Simulation summary

DFT-HSE06 gives monoclinic RhNiRbS₃ in P2₁/m, monoclinic a calculated band gap of 1.74 eV.

DFT-HSE06 gives monoclinic HfLi₂Cs₂S₄ in C2/m, monoclinic a calculated band gap of 2.47 eV.

DFT-HSE06 gives monoclinic MnLaSe₃ in P2₁/c, monoclinic a calculated band gap of 0.41 eV.

DFT-HSE06 gives HgInBr in P4/nmm a calculated band gap of 0.00 eV.